HSE06 gives Ba4SiGeO8 (Pmn21) a max. Γ phonon freq. (computed cell) of 917.8 cm^-1.

r2SCAN predicts that Cs4HFBr2 (P2/m) has a max. Γ phonon freq. (computed cell) of 538.1 cm^-1.